{"compound": "Zr2Ni2Cu", "space_group": "P4/mbm", "method": "r2SCAN meta-GGA", "interband ε2 at 3 eV": 17, "interband ε2 at 5 eV": 8.2}